h-BN in No. 194, N-on-B antisite defect, at the measured lattice, charge +1, spin 1/2, about D3h symmetry, nucleus: B with 3 N at 1.44 to 1.46 Å, 4.35 Å from the atom with the most spin, mean of 3 alike | DFT-HSE06 (remark: in a test radical the isotropic part was over 25% off the all-electron value) | isotropic ¹¹B hyperfine coupling a: -1.02 MHz | axial ¹¹B hyperfine coupling b (A∥ = a + 2b): 0.33 MHz